Calculated properties

Ru(0001), with a quarter layer of O in hcp hollows (2×2), recoil ejection of Ru from the surface, outward kick perpendicular to the surface on the Ru atom (10 Ru-Ru plus 1 Ru-O surface bonds, 1.14 Å below the top atom), 1.01 nm² supercell at 0 K, one trajectory after 9.66 eV recoil | r2SCAN molecular dynamics | vertical rise Δz of Ru at 127.47 fs 3.52 Å | vertical rise Δz of Ru at 163.47 fs 4.02 Å